Q: What does r2SCAN+rVV10 give for the etch step (*Ge)2(*GeBr)GeBr + Br2(g) → (*Ge)2GeBr2 + *GeBr2 (Br2 breaking the Ge-Ge dimer bond) on Br-terminated Ge(100)-(2×1) (one Br per dimer atom) (1.28 nm² slab model)?
A: The length of the new Ge-Br bond in the product (shorter of two) is 2.37 Å and the length of the new Ge-Br bond in the product (longer of two) is 2.39 Å.